DFT-HSE06 gives C substituting for N in wurtzite AlN (space group P63mc) (under -0.5% of biaxial strain in the (0001) plane, 25% C) (remark: doubtful) a net μ_spin per cell of 0.120 Bohr magnetons and a maximum spin magnetic moment on a single atom of 0.065 Bohr magnetons.
DFT-PBEsol gives a neutral N interstitial in Mg3ZnSi4N8 (space group P1) (32-atom cell) a net μ_spin per cell of 1 Bohr magnetons and a maximum spin magnetic moment on a single atom of 0.180 Bohr magnetons.
DFT-PBE gives a substitutional Pb impurity at the In site in InSi2TaO8 (space group I-4m2, No. 119) (1-in-4 replacement) a net μ_spin per cell of 0.929 Bohr magnetons and a maximum spin magnetic moment on a single atom of 0.185 Bohr magnetons.
DFT-PBE gives a neutral vacant Bi site in Bi2O2Se (space group I4/mmm, No. 139) (supercell of 25 atoms) (remark: doubtful: the moment doesn't fit the electron count, so bands are partly filled on this k-mesh) a net μ_spin per cell of 1.438 Bohr magnetons and a maximum spin magnetic moment on a single atom of 0.205 Bohr magnetons.
DFT-r2SCAN gives a substitutional Bi impurity at the Mn site in MnRh2O4 (space group I41/amd, No. 141) (1-in-4 replacement) (remark: doubtful: the moment doesn't fit the electron count, so bands are partly filled on this k-mesh) a net μ_spin per cell of 5.043 Bohr magnetons and a maximum spin magnetic moment on a single atom of 4.401 Bohr magnetons.
WC gives a substitutional Ge impurity at the P site in HfPN3 (space group Amm2, No. 38) (1-in-6 replacement) (remark: doubtful) a net μ_spin per cell of 0.331 Bohr magnetons and a maximum spin magnetic moment on a single atom of 0.030 Bohr magnetons.
DFT-PBE gives a neutral vacant Br site (next to 8 Br and 6 Cs) in ordered Cs3Cd0.5Zn0.5Br5 (space group I-42m, No. 121) (supercell of 36 atoms) (remark: doubtful: the moment doesn't fit the electron count, so bands are partly filled on this k-mesh) a net μ_spin per cell of 0.500 Bohr magnetons and a maximum spin magnetic moment on a single atom of 0.065 Bohr magnetons.
BLYP gives Mn substituting for Fe in FeAlO3 (space group R32) (1 in 8) a net μ_spin per cell of 1 Bohr magnetons and a maximum spin magnetic moment on a single atom of 3.723 Bohr magnetons.
PBE+D3(BJ) gives a substitutional Bi impurity at the Te site (site 1 of 4) in ordered W0.5Mo0.5STe (space group P3m1, No. 156) (1-in-12 replacement) (remark: doubtful) a net μ_spin per cell of 0.166 Bohr magnetons and a maximum spin magnetic moment on a single atom of 0.025 Bohr magnetons.
DFT (LDA) gives Fe substituting for Al in In3AlP4 (space group R3m) (1 in 4) (remark: doubtful: the moment doesn't fit the electron count, so bands are partly filled on this k-mesh) a net μ_spin per cell of 3.152 Bohr magnetons and a maximum spin magnetic moment on a single atom of 2.459 Bohr magnetons.
DFT-PBEsol gives a neutral vacant H site (1-fold site) in monoclinic CsH2PO4 (space group P21/m, No. 11) (supercell of 32 atoms) a net μ_spin per cell of 1 Bohr magnetons and a maximum spin magnetic moment on a single atom of 0.462 Bohr magnetons.
DFT-PBEsol predicts that a neutral Si-on-Co antisite defect in LaCoSi (space group P4/nmm, No. 129) (supercell of 24 atoms) (remark: doubtful) has a net μ_spin per cell of 2.689 Bohr magnetons.